{"compound": "In₂CS", "space_group": "P3m1, trigonal", "system": "+1% biaxial strain in the (0001) plane", "method": "DFT (PBEsol)", "lattice strain Δd/d_0 of the (0001) planes [%]": -0.477}
{"compound": "Sr₃HfTiO₇", "space_group": "I4mm, tetragonal", "system": "+2.4% biaxial strain in the (001) plane, other dimensions held", "method": "PBE0", "calculated E_g^dir [eV]": 4.329}